Calculated properties

DFT (r2SCAN) gives Sc2TaWC4 (scandium tantalum tungsten carbide) in P2/m a ΔEf of -0.66 eV/atom.
DFT (r2SCAN) gives CaCuSb (calcium copper antimonide) in P63/mmc a DOS at EF of 0.024 per eV per atom.
DFT (r2SCAN) predicts that Mg2Sb in I4/mmm has a dNN(Mg–Sb) of 2.90 Å.
hybrid DFT (HSE06) predicts that BaZn2B2O6 in P-1 has a calculated band gap of 5.00 eV.
DFT (r2SCAN) gives Hf3Cu4Si4 (hafnium copper silicide) in Immm a ⟨ε2^inter⟩ (800–2500 nm) of 24.
r²SCAN+rVV10 gives RbRe3Cl10 in C2/m an average Bader charge of Rb of 0.87 e, an average Bader charge of Re of 1.34 e and an average Bader charge of Cl of -0.49 e.
r²SCAN with spin–orbit coupling predicts that Tl2CdMnF6 (thallium cadmium manganese fluoride) in Fm-3m has a MAE/V of -0.035 MJ/m³ and a magneto-crystalline anisotropy energy E_MCA of -0.036 meV per magnetic atom.
r²SCAN+U+rVV10 predicts that FrTiBr3 in C2/m has a B/G of 2.07, a longitudinal speed of sound of 2.41 km/s, a shear wave velocity of 1.31 km/s, a Debye velocity of 1.46 km/s, a Debye characteristic temperature of 136 K and a minimum lattice thermal conductivity of 0.27 W/(m·K).
DFT (r2SCAN) gives Nb2Co2Pt in P4/mbm an unsigned on-site spin magnetic moment (Co, w/ SOC) of 0.69 Bohr magnetons.
hybrid DFT (HSE06) predicts that LaTiTa3O11 (lanthanum titanium tantalum oxide) in C2 has a calculated band gap of 4.58 eV.
DFT (r2SCAN) predicts that Ca4Al5 in P63/mmc (remark: metallic, and in good metals electrons carry most of the heat) has a B/G of 1.60, a longitudinal speed of sound of 6.08 km/s, a shear wave velocity of 3.55 km/s, a Debye velocity of 3.94 km/s, a Debye characteristic temperature of 400 K and a minimum lattice thermal conductivity of 0.85 W/(m·K).
DFT (r2SCAN) predicts that RuTa4S8 (ruthenium tantalum sulfide) in P63/mmc has a stiffness matrix element C11 of 244 GPa, a stiffness matrix element C12 of 71.6 GPa, a stiffness matrix element C13 of 48.2 GPa, a stiffness matrix element C33 of 181 GPa and a stiffness matrix element C44 of 71.0 GPa.